{"compound": "K2PtAs2", "space_group": "Cmcm", "system": "at 300 K", "method": "r2SCAN+rVV10", "lattice contribution to the thermal conductivity [W m-1 K-1]": 0.66, "isotope-pure lattice thermal conductivity (LTC) [W m-1 K-1]": 0.66, "polycrystalline lattice thermal conductivity (100 nm grain size) [W m-1 K-1]": 0.52, "lattice component of thermal diffusivity [mm²/s]": 0.45, "volumetric heat capacity at constant volume [MJ/(m³ K)]": 1.47, "mode-heat-capacity-weighted average anharmonic linewidth as a percentage of frequency": 7.7}
{"compound": "SrLaMgTaO₆", "space_group": "Pc", "system": "T/K = 600", "method": "r2SCAN meta-GGA", "lattice contribution to the thermal conductivity [W m-1 K-1]": 2.1, "isotope-pure lattice thermal conductivity (LTC) [W m-1 K-1]": 2.1, "polycrystalline lattice thermal conductivity (100 nm grain size) [W m-1 K-1]": 1.7, "lattice component of thermal diffusivity [mm²/s]": 0.68, "volumetric heat capacity at constant volume [MJ/(m³ K)]": 3.06, "mode-heat-capacity-weighted average anharmonic linewidth as a percentage of frequency": 6.2}
{"compound": "Y₂ZnS₄ (yttrium zinc sulfide)", "space_group": "Fd3̄m", "system": "T/K = 600", "method": "r2SCAN meta-GGA", "lattice contribution to the thermal conductivity [W m-1 K-1]": 3.1, "isotope-pure lattice thermal conductivity (LTC) [W m-1 K-1]": 3.1, "polycrystalline lattice thermal conductivity (100 nm grain size) [W m-1 K-1]": 1.8, "lattice component of thermal diffusivity [mm²/s]": 1.8, "volumetric heat capacity at constant volume [MJ/(m³ K)]": 1.72, "mode-heat-capacity-weighted average anharmonic linewidth as a percentage of frequency": 4.7}
{"compound": "GaSiAsSe", "space_group": "P3m1", "system": "T/K = 600", "method": "r2SCAN+rVV10", "lattice contribution to the thermal conductivity [W m-1 K-1]": 12, "isotope-pure lattice thermal conductivity (LTC) [W m-1 K-1]": 12, "polycrystalline lattice thermal conductivity (100 nm grain size) [W m-1 K-1]": 6.6, "lattice component of thermal diffusivity [mm²/s]": 6.9, "volumetric heat capacity at constant volume [MJ/(m³ K)]": 1.69, "mode-heat-capacity-weighted average anharmonic linewidth as a percentage of frequency": 1.3}
{"compound": "orthorhombic Bi₂S₃", "system": "T/K = 300", "observed": "thermal conductivity 0.74 W/(m K) (polycrystal, 298 K, approximate, spark plasma sintered, 200-300 nm grains, 96.8% dense)", "method": "r2SCAN+rVV10", "b-axis lattice thermal conductivity [W m-1 K-1]": 2.3}
{"compound": "Mg₁₄ZnMnO₁₆ (magnesium zinc manganese oxide)", "space_group": "Pmmm", "system": "T/K = 600", "method": "r2SCAN+U", "lattice contribution to the thermal conductivity [W m-1 K-1]": 12, "isotope-pure lattice thermal conductivity (LTC) [W m-1 K-1]": 12, "polycrystalline lattice thermal conductivity (100 nm grain size) [W m-1 K-1]": 6.7, "lattice component of thermal diffusivity [mm²/s]": 2.9, "volumetric heat capacity at constant volume [MJ/(m³ K)]": 4.07, "mode-heat-capacity-weighted average anharmonic linewidth as a percentage of frequency": 2.7}
{"compound": "RbMnP", "space_group": "P4/nmm", "system": "at 300 K", "method": "r2SCAN+rVV10", "lattice contribution to the thermal conductivity [W m-1 K-1]": 5.9, "isotope-pure lattice thermal conductivity (LTC) [W m-1 K-1]": 5.9, "polycrystalline lattice thermal conductivity (100 nm grain size) [W m-1 K-1]": 3.7, "lattice component of thermal diffusivity [mm²/s]": 3.6, "volumetric heat capacity at constant volume [MJ/(m³ K)]": 1.62, "mode-heat-capacity-weighted average anharmonic linewidth as a percentage of frequency": 0.97}
{"compound": "ZnInAlTe₄ (zinc indium aluminum telluride)", "space_group": "I4̄", "system": "T/K = 300", "method": "r2SCAN+rVV10", "lattice contribution to the thermal conductivity [W m-1 K-1]": 4.7, "isotope-pure lattice thermal conductivity (LTC) [W m-1 K-1]": 4.7, "polycrystalline lattice thermal conductivity (100 nm grain size) [W m-1 K-1]": 2.4, "lattice component of thermal diffusivity [mm²/s]": 3.8, "volumetric heat capacity at constant volume [MJ/(m³ K)]": 1.23, "mode-heat-capacity-weighted average anharmonic linewidth as a percentage of frequency": 0.97}